Simulation summary

According to ωB97M-V//r2SCAN+rVV10, trichloro(cyclopentadienyl)hafnium adsorbed on a full inhibitor layer of acetic acid (bound by AcOH + OH* → C2H3O2* + H2O; 3.4 per nm²), less one molecule per cell, on non-crystalline SiO2 with 4.1 surface OH groups per square nanometer (1.45 nm² supercell) (remark: not checked against measurements; one patch of a glass that a learned potential made; the slab has a lower form) has a molecular adsorption energy, E(surface + molecule) − E(surface) − E(molecule) of -1.03 eV.